Simulation summary

Calculations on Cs$_{2}$LiRhI$_{6}$ (No. 164) with r2SCAN+rVV10 yield an electron effective mass in the ab plane of 0.66 m_0 and an electron effective mass along c of 14 m_0.
Calculations on Ca$_{6}$Ag$_{3}$Si$_{5}$ (No. 8) with DFT-r2SCAN yield a first-neighbor distance r(Si–Si) of 2.42 Å, a nearest-neighbour Ag–Si distance of 2.56 Å, a nearest-neighbour Ca–Ag distance of 3.05 Å and a nearest-neighbour Ca–Si distance of 3.06 Å.
With DFT-r2SCAN, we obtain for Mg$_{6}$IrPd$_{5}$ (No. 65) a width of the energy range where the principal components of Re ε differ in sign of 0.00 eV and a mean imaginary part of the interband dielectric function from 800 to 2500 nm of 27.
Calculations on Ba2CaMoO6 (Fm-3m) with DFT-r2SCAN yield a bulk modulus of 123 GPa.
Calculations on KBiIF$_{3}$ (No. 12) with DFT-r2SCAN yield a valence-band separation E$_{v1}$ − E$_{v2}$ of 0.19 eV.
Calculations on Tb$_{3}$Co$_{11}$B$_{4}$ (No. 191) with DFT-r2SCAN yield a volume of 12 Å³/atom.
With r2SCAN+rVV10, we obtain for C$_{4}$H$_{10}$N$_{14}$O$_{3}$ (No. 2) a mean C Bader volume of 7.1 Å³, a mean H Bader volume of 2.7 Å³, a mean O Bader volume of 14.8 Å³ and a mean N Bader volume of 12.4 Å³.
Calculations on Sr$_{2}$AgAu$_{4}$Ge$_{3}$ (No. 115) with DFT-r2SCAN yield a nearest-neighbour Au–Ge distance of 2.51 Å, a nearest-neighbour Ag–Au distance of 2.69 Å and a nearest-neighbour Sr–Au distance of 3.43 Å.
With DFT-r2SCAN, we obtain for Hf$_{3}$NiGa$_{2}$Al$_{3}$ (No. 189) a hafnium 5d density of states at the Fermi energy per eV per hafnium atom of 1.11, a nickel 3d density of states at the Fermi energy per eV per nickel atom of 0.65, a gallium 4s density of states at the Fermi energy per eV per gallium atom of 0.018, a gallium 4p density of states at the Fermi energy per eV per gallium atom of 0.23 and an aluminum 3p density of states at the Fermi energy per eV per aluminum atom of 0.22.
Calculations on La$_{2}$Pd$_{4}$AuZn$_{3}$ (No. 115) with DFT-r2SCAN yield a mean imaginary part of the interband dielectric function from 800 to 2500 nm of 43.
Calculations on Ag2HgTcF8 (P2/m) with DFT-r2SCAN yield a nearest-neighbour Tc–F distance of 1.94 Å, a nearest-neighbour Hg–F distance of 2.03 Å and a nearest-neighbour Ag–F distance of 2.42 Å.
Calculations on HfZrRhIr (No. 216) with DFT-r2SCAN yield a volume of 18 Å³/atom.
Calculations on Ra2NiPuO6 (Fm-3m) with DFT-HSE06 yield a computed direct band gap of 2.46 eV.
Calculations on La$_{2}$AgIrO$_{6}$ (No. 148) with DFT-HSE06 yield a computed direct band gap of 1.34 eV.
Calculations on Sb$_{4}$Se$_{3}$SI$_{4}$ (No. 6) with r2SCAN+rVV10 yield a mean Bader effective charge Q$_{B}$ of Sb of 1.07 e, a mean Bader effective charge Q$_{B}$ of Se of -0.61 e, a mean Bader effective charge Q$_{B}$ of S of -0.80 e and a mean Bader effective charge Q$_{B}$ of I of -0.41 e.
Calculations on CsAc$_{2}$AgS$_{4}$ (No. 63) with r2SCAN+rVV10 yield a nearest-neighbour Ag–S distance of 2.57 Å, a nearest-neighbour Ac–S distance of 2.95 Å and a nearest-neighbour Cs–S distance of 3.46 Å.